Calculated properties

DFT (PBEsol) run on Pd2InAl in P4/mmm, #123 finished: formation energy from the elements = -0.73 eV/atom
r2SCAN meta-GGA run on Cd3InO4 in I-42m, #121 finished: formation energy from the elements = -1.27 eV/atom
r2SCAN meta-GGA run on ScTi in Pbcm, #57 finished: formation energy from the elements = 0.05 eV/atom
r2SCAN meta-GGA run on TbCuAl in P-62m finished: formation energy from the elements = -0.49 eV/atom
r2SCAN meta-GGA run on Ni3PtGa4 in R3, #146 finished: formation energy from the elements = -0.46 eV/atom
r2SCAN meta-GGA run on Y2BiO2 in I4/mmm finished: formation energy from the elements = -2.94 eV/atom
r2SCAN meta-GGA run on CdBeS2 in I-42d finished: formation energy from the elements = -0.98 eV/atom
r2SCAN meta-GGA run on In3GaO6 in Ia-3, #206 finished: formation energy from the elements = -1.87 eV/atom